## W at the Σ9 (221)[1-10] symmetric tilt grain boundary in fcc Cu, most stable site, one solute atom per 0.77 nm²
DFT (r2SCAN) results
d_min(W-Cu) at the W solute: 2.56 Å
Bader partial charge of the W impurity atom: 0.59 e
Voronoi volume of the W solute: 12.1 Å3